Relaxed structures from a DFT study of O2 adsorbed on bare Au(111)

They can include metastable forms and reference structures, such as a clean host or a free molecule. Learned potentials proposed many of the starting structures, and made any amorphous part.

A slab (Au64O2, net moment 2 μB), relaxed in r2SCAN+rVV10 with the first 32 atoms held:
66
Lattice="11.5975 0 0 -5.7987 10.0437 0 0 0 24" pbc="T T F"
Au 0 1.674 5
Au 2.899 1.674 5
Au 5.799 1.674 5
Au 8.698 1.674 5
Au -1.45 4.185 5
Au 1.45 4.185 5
Au 4.349 4.185 5
Au 7.248 4.185 5
Au -2.899 6.696 5
Au 0 6.696 5
Au 2.899 6.696 5
Au 5.799 6.696 5
Au -4.349 9.207 5
Au -1.45 9.207 5
Au 1.45 9.207 5
Au 4.349 9.207 5
Au 1.45 0.837 7.367
Au 4.349 0.837 7.367
Au 7.248 0.837 7.367
Au 10.148 0.837 7.367
Au 0 3.348 7.367
Au 2.899 3.348 7.367
Au 5.799 3.348 7.367
Au 8.698 3.348 7.367
Au -1.45 5.859 7.367
Au 1.45 5.859 7.367
Au 4.349 5.859 7.367
Au 7.248 5.859 7.367
Au -2.899 8.37 7.367
Au 0 8.37 7.367
Au 2.899 8.37 7.367
Au 5.799 8.37 7.367
Au 2.842 0.033 9.717
Au 5.742 0.033 9.718
Au 8.644 0.034 9.717
Au 11.542 0.033 9.719
Au 1.394 2.543 9.719
Au 4.293 2.544 9.718
Au 7.192 2.544 9.719
Au 10.092 2.543 9.718
Au -0.056 5.052 9.717
Au 2.844 5.054 9.718
Au 5.742 5.054 9.719
Au 8.642 5.054 9.719
Au -1.506 7.566 9.718
Au 1.393 7.565 9.72
Au 4.294 7.565 9.717
Au 7.192 7.565 9.718
Au -0.08 1.72 12.104
Au 2.818 1.721 12.104
Au 5.717 1.722 12.104
Au 8.618 1.723 12.104
Au -1.532 4.23 12.104
Au 1.369 4.231 12.104
Au 4.268 4.232 12.104
Au 7.166 4.232 12.104
Au -2.982 6.743 12.104
Au -0.084 6.737 12.096
Au 2.82 6.742 12.101
Au 5.717 6.743 12.104
Au -4.43 9.254 12.104
Au -1.532 9.254 12.101
Au 1.372 9.259 12.096
Au 4.269 9.253 12.104
O 0.317 7.489 15.169
O 0.952 8.516 15.169

A slab (Au64O2, net moment 2 μB), relaxed in r2SCAN+rVV10 with the first 32 atoms held:
66
Lattice="11.5975 0 0 -5.7987 10.0437 0 0 0 24" pbc="T T F"
Au 0 1.674 5
Au 2.899 1.674 5
Au 5.799 1.674 5
Au 8.698 1.674 5
Au -1.45 4.185 5
Au 1.45 4.185 5
Au 4.349 4.185 5
Au 7.248 4.185 5
Au -2.899 6.696 5
Au 0 6.696 5
Au 2.899 6.696 5
Au 5.799 6.696 5
Au -4.349 9.207 5
Au -1.45 9.207 5
Au 1.45 9.207 5
Au 4.349 9.207 5
Au 1.45 0.837 7.367
Au 4.349 0.837 7.367
Au 7.248 0.837 7.367
Au 10.148 0.837 7.367
Au 0 3.348 7.367
Au 2.899 3.348 7.367
Au 5.799 3.348 7.367
Au 8.698 3.348 7.367
Au -1.45 5.859 7.367
Au 1.45 5.859 7.367
Au 4.349 5.859 7.367
Au 7.248 5.859 7.367
Au -2.899 8.37 7.367
Au 0 8.37 7.367
Au 2.899 8.37 7.367
Au 5.799 8.37 7.367
Au 2.842 0.033 9.718
Au 5.742 0.033 9.72
Au 8.642 0.032 9.718
Au 11.541 0.032 9.719
Au 1.393 2.543 9.719
Au 4.291 2.544 9.717
Au 7.192 2.544 9.718
Au 10.093 2.544 9.717
Au -0.057 5.054 9.719
Au 2.843 5.054 9.718
Au 5.742 5.055 9.719
Au 8.642 5.055 9.719
Au -1.506 7.564 9.718
Au 1.393 7.563 9.717
Au 4.293 7.565 9.718
Au 7.192 7.565 9.719
Au -0.082 1.721 12.104
Au 2.817 1.72 12.104
Au 5.714 1.726 12.097
Au 8.617 1.721 12.1
Au -1.532 4.231 12.104
Au 1.367 4.231 12.104
Au 4.266 4.234 12.104
Au 7.167 4.233 12.104
Au -2.982 6.743 12.104
Au -0.083 6.742 12.104
Au 2.818 6.741 12.104
Au 5.717 6.743 12.104
Au 1.37 9.248 12.097
Au -4.431 9.254 12.104
Au -1.533 9.253 12.101
Au 4.268 9.254 12.105
O 6.175 1.027 15.185
O 0.921 9.993 15.191

A slab (Au64O2, net moment 2 μB), relaxed in r2SCAN+rVV10 with the first 32 atoms held:
66
Lattice="11.5975 0 0 -5.7987 10.0437 0 0 0 24" pbc="T T F"
Au 0 1.674 5
Au 2.899 1.674 5
Au 5.799 1.674 5
Au 8.698 1.674 5
Au -1.45 4.185 5
Au 1.45 4.185 5
Au 4.349 4.185 5
Au 7.248 4.185 5
Au -2.899 6.696 5
Au 0 6.696 5
Au 2.899 6.696 5
Au 5.799 6.696 5
Au -4.349 9.207 5
Au -1.45 9.207 5
Au 1.45 9.207 5
Au 4.349 9.207 5
Au 1.45 0.837 7.367
Au 4.349 0.837 7.367
Au 7.248 0.837 7.367
Au 10.148 0.837 7.367
Au 0 3.348 7.367
Au 2.899 3.348 7.367
Au 5.799 3.348 7.367
Au 8.698 3.348 7.367
Au -1.45 5.859 7.367
Au 1.45 5.859 7.367
Au 4.349 5.859 7.367
Au 7.248 5.859 7.367
Au -2.899 8.37 7.367
Au 0 8.37 7.367
Au 2.899 8.37 7.367
Au 5.799 8.37 7.367
Au 2.843 0.033 9.719
Au 5.742 0.033 9.719
Au 8.642 0.032 9.718
Au 11.542 0.032 9.719
Au 1.394 2.543 9.718
Au 4.293 2.544 9.718
Au 7.192 2.543 9.719
Au 10.092 2.541 9.717
Au -0.056 5.054 9.72
Au 2.844 5.054 9.718
Au 5.742 5.054 9.718
Au 8.641 5.054 9.718
Au -1.506 7.566 9.718
Au 1.396 7.566 9.717
Au 4.293 7.565 9.718
Au 7.191 7.566 9.717
Au -0.08 1.72 12.104
Au 2.818 1.721 12.104
Au 5.717 1.721 12.104
Au 8.616 1.719 12.104
Au -1.534 4.226 12.096
Au 1.37 4.231 12.101
Au 4.268 4.232 12.104
Au 7.166 4.232 12.104
Au -2.981 6.743 12.1
Au -0.078 6.748 12.096
Au 2.819 6.742 12.104
Au 5.718 6.743 12.104
Au -4.43 9.253 12.104
Au -1.532 9.255 12.104
Au 1.369 9.255 12.104
Au 4.269 9.253 12.104
O -1.1 4.97 15.172
O -0.551 6.046 15.169

A slab (Au64O2, net moment 2 μB), relaxed in rev-vdW-DF2 with the first 32 atoms held:
66
Lattice="11.688 0 0 -5.844 10.1221 0 0 0 24.1872" pbc="T T F"
Au 0 1.687 5.039
Au 2.922 1.687 5.039
Au 5.844 1.687 5.039
Au 8.766 1.687 5.039
Au -1.461 4.218 5.039
Au 1.461 4.218 5.039
Au 4.383 4.218 5.039
Au 7.305 4.218 5.039
Au -2.922 6.748 5.039
Au 0 6.748 5.039
Au 2.922 6.748 5.039
Au 5.844 6.748 5.039
Au -4.383 9.279 5.039
Au -1.461 9.279 5.039
Au 1.461 9.279 5.039
Au 4.383 9.279 5.039
Au 1.461 0.844 7.424
Au 4.383 0.844 7.424
Au 7.304 0.844 7.424
Au 10.227 0.844 7.424
Au 0 3.374 7.424
Au 2.922 3.374 7.424
Au 5.844 3.374 7.424
Au 8.766 3.374 7.424
Au -1.461 5.905 7.424
Au 1.461 5.905 7.424
Au 4.383 5.905 7.424
Au 7.304 5.905 7.424
Au -2.922 8.435 7.424
Au 0 8.435 7.424
Au 2.922 8.435 7.424
Au 5.844 8.435 7.424
Au 2.866 0.033 9.793
Au 5.788 0.033 9.793
Au 8.712 0.033 9.792
Au 11.633 0.032 9.794
Au 1.406 2.562 9.794
Au 4.328 2.563 9.794
Au 7.25 2.563 9.794
Au 10.172 2.563 9.793
Au -0.055 5.092 9.794
Au 2.867 5.093 9.793
Au 5.789 5.093 9.794
Au 8.71 5.093 9.794
Au -1.517 7.624 9.794
Au 1.405 7.624 9.795
Au 4.329 7.624 9.793
Au 7.25 7.624 9.793
Au -0.079 1.733 12.196
Au 2.843 1.733 12.196
Au 5.764 1.734 12.196
Au 8.687 1.734 12.196
Au -1.541 4.262 12.195
Au 1.383 4.263 12.195
Au 4.304 4.264 12.196
Au 7.225 4.264 12.196
Au -3.003 6.794 12.195
Au -0.081 6.791 12.191
Au 2.845 6.794 12.192
Au 5.765 6.795 12.196
Au -4.462 9.325 12.196
Au -1.54 9.327 12.192
Au 1.384 9.329 12.191
Au 4.304 9.325 12.196
O 0.148 7.112 15.274
O 0.759 8.118 15.605

A slab (Au64O2, net moment 2 μB), relaxed in vdW-DF2 with the first 32 atoms held:
66
Lattice="12.3119 0 0 -6.1559 10.6624 0 0 0 25.4784" pbc="T T F"
Au 0 1.777 5.308
Au 3.078 1.777 5.308
Au 6.156 1.777 5.308
Au 9.234 1.777 5.308
Au -1.539 4.443 5.308
Au 1.539 4.443 5.308
Au 4.617 4.443 5.308
Au 7.694 4.443 5.308
Au -3.078 7.109 5.308
Au 0 7.109 5.308
Au 3.078 7.109 5.308
Au 6.156 7.109 5.308
Au -4.617 9.774 5.308
Au -1.539 9.774 5.308
Au 1.539 9.774 5.308
Au 4.617 9.774 5.308
Au 1.539 0.889 7.821
Au 4.617 0.889 7.821
Au 7.694 0.889 7.821
Au 10.773 0.889 7.821
Au 0 3.554 7.821
Au 3.078 3.554 7.821
Au 6.156 3.554 7.821
Au 9.234 3.554 7.821
Au -1.539 6.22 7.821
Au 1.539 6.22 7.821
Au 4.617 6.22 7.821
Au 7.694 6.22 7.821
Au -3.078 8.886 7.821
Au 0 8.886 7.821
Au 3.078 8.886 7.821
Au 6.156 8.886 7.821
Au 3.017 0.036 10.309
Au 6.097 0.036 10.31
Au 9.181 0.037 10.308
Au 12.254 0.034 10.313
Au 1.481 2.699 10.313
Au 4.558 2.7 10.311
Au 7.637 2.701 10.312
Au 10.715 2.7 10.312
Au -0.058 5.36 10.309
Au 3.02 5.364 10.309
Au 6.097 5.366 10.312
Au 9.174 5.364 10.312
Au -1.599 8.03 10.31
Au 1.479 8.032 10.316
Au 4.56 8.031 10.309
Au 7.636 8.031 10.311
Au -0.099 7.146 12.846
Au 1.458 9.842 12.846
Au -0.088 1.829 12.865
Au 2.987 1.829 12.865
Au 6.063 1.834 12.863
Au 9.147 1.836 12.864
Au -1.633 4.49 12.864
Au 1.451 4.493 12.863
Au 4.527 4.495 12.864
Au 7.601 4.497 12.864
Au -3.173 7.161 12.863
Au 2.992 7.159 12.851
Au 6.066 7.162 12.864
Au -4.707 9.827 12.865
Au -1.629 9.827 12.851
Au 4.53 9.826 12.863
O 0.391 7.918 16.038
O 1.007 8.993 16.062
